BLYP run on InGa4AlN3As3 [P3, #143] (remark: doubtful: it includes the strain energy of another functional's geometry) finished: enthalpy of mixing ΔH_mix from the P31m end members Ga5AlN3As3 and In5AlN3As3 = -66.50 meV/atom
HSE06 hybrid DFT run on In4GaAlN3As3 [Cm, #8] (remark: doubtful: it includes the strain energy of another functional's geometry) finished: enthalpy of mixing ΔH_mix from the P31m end members Ga5AlN3As3 and In5AlN3As3 = -42.78 meV/atom